First-principles data

Pr2CoCrO6 (space group P21/c, #14) | r2SCAN (remark: 4f moments left out) | maximum atomic magnetic moment μ_max: 2.35 μ_B | saturation magnetisation μ_0M_s: 0.31 T | energy of the lowest non-ferromagnetic order relative to the ferromagnetic state: 26 meV per magnetic atom
MgAuGa (space group P-62m, #189), spin-paired calculation | r2SCAN | density: 9.11 g/cm³ | cohesive energy per atom: 3.10 eV atom⁻¹ | density of states at the Fermi energy: 0.27 per eV per atom
RbRuOF4 (space group P4/mmm) | r2SCAN | net magnetic moment μ: 0.00 μB per atom
RbPt2Te3 (space group R-3m, #166) | HSE06 | computed band gap: 0.99 eV
Mg3Be2Zr2N6 (space group R-3m, #166) | r2SCAN | formation energy per atom: -1.41 eV atom⁻¹
HgAu2S2 (space group C2/c) | r²SCAN+rVV10 | density: 8.91 g/cm³ | decomposition energy ΔEd (compound minus competing phases): 67 meV atom⁻¹ | cohesive energy per atom: 2.98 eV atom⁻¹
sodium trichloride (space group P212121, #19) | r2SCAN | density: 1.97 g/cm³ | decomposition energy ΔEd (compound minus competing phases): 59 meV atom⁻¹ | cohesive energy per atom: 2.29 eV atom⁻¹
NiMn(BO3)2 (space group R-3, #148) | r2SCAN | formation energy per atom: -2.13 eV atom⁻¹
PrZn2 (space group Imma, #74) | PBE | formation energy per atom: -0.36 eV atom⁻¹
Sr2BC2N2(CN) (space group Cm) | HSE06 | volume: 17.0 Å³ per atom
Tl3TaS4 (space group I-43m) | optB86b-vdW | net magnetic moment μ: 0.00 μB per atom
MgMn2N2 (space group I4/mmm) | r2SCAN | formation energy per atom: -0.50 eV atom⁻¹
KAgSe (space group P4/nmm) | an optimally tuned hybrid (PBE-based, with a spin-orbit correction) | computed direct–fundamental bandgap difference (optimally tuned hybrid functional): 0.00 eV
PbMgSc2O5 (space group Cmcm, #63) | PBEsol | volume: 12.1 Å³ per atom
CaAl2Si2 (space group P-3m1, #164), compare: elements | BEEF-vdW | DFT formation energy E_form (BEEF-vdW): -0.294 eV atom⁻¹ | Bayesian error estimate for the energy of formation (BEEF-vdW): 0.119 eV atom⁻¹
CsLi2Bi (space group Pmmn, #59) | HSE06 | computed smallest direct gap: 0.84 eV